DFT results

Crystal	System	Method	Remark	(+5/+3) CTL above the VBM [eV]
m-zirconium(IV) oxide	La_Zr-C_O	r2SCAN meta-GGA	the host may rearrange around C_O–La_Zr(+5); C_O–La_Zr(+5) may not be converged	1.78